r2SCAN run on RbBeBr3 (Cmc2_1, No. 36) finished: effective mass of electrons = 0.38 m₀
PBEsol+D3(BJ) run on AsSCl (P63mc) finished: effective mass of electrons = 0.48 m₀
TM run on CaSb2ZrO6 (R3, No. 146) finished: effective mass of electrons = 0.74 m₀
rVV10 run on Sc6S2Se2Te5 (C2/m, No. 12) (remark: doubtful) finished: effective mass of electrons = 0.60 m₀
BEEF-vdW run on KZnSO4F (C2/c, No. 15) finished: effective mass of electrons = 0.59 m₀
PBEsol run on SnGeS4 (I-4, No. 82) finished: effective mass of electrons = 0.33 m₀
r2SCAN run on Ga2Al3P2As3 (R3m) finished: effective mass of electrons = 0.35 m₀
r2SCAN run on Ag2CdSiSSe3 (Cm, No. 8) finished: effective mass of electrons = 0.14 m₀
PBEsol run on B4AsBi3 (I-42m, No. 121) finished: effective mass of electrons = 0.29 m₀
HSE06 run on SrCu2SiSe4 (I-42m) finished: effective mass of electrons = 0.19 m₀
PBEsol run on Sc5Ga3N8 (P4mm, No. 99) (remark: doubtful) finished: effective mass of electrons = 0.24 m₀
vdW-DF2 run on Sb2OSe2 (Cmc2_1, No. 36) finished: effective mass of electrons = 0.30 m₀
N12 run on Cs4Ag2TaNbSe8 (F222, No. 22) finished: effective mass of electrons = 2.59 m₀
r²SCAN+D3(BJ) run on Hg4Br3Cl3I2 (Fmm2, No. 42) finished: effective mass of electrons = 0.26 m₀
mTASK run on ZnZrO3 (R3c, No. 161) (remark: doubtful) finished: effective mass of electrons = 0.75 m₀
SOGGA11 run on MgZnCdSSe2 (Cc, No. 9) finished: effective mass of electrons = 0.21 m₀